According to PET-OMat-S (machine-learned potential), MoCoSi (space group F-43m) has a formation energy from the elements of -0.20 eV per atom.
According to HSE, La2MoO6 (space group I41/acd) has a formation energy from the elements of -3.00 eV per atom.
According to r²SCAN, Fe5Pt3PdNi (space group #99) has a formation energy from the elements of -0.23 eV per atom.
At the rMS-RPBEl level, Pt4Sn (space group Imma) (remark: doubtful: it includes the strain energy of another functional's geometry) shows a formation energy from the elements of -0.23 eV per atom.